cubic diamond (C), substitutional Gd dopant
functional: DFT (r2SCAN)
remark: this charge state isn't settled
d_min(Gd–C), q = +1: 1.93 Å
off-center distance of the Gd dopant, charge state +1: 0.30 Å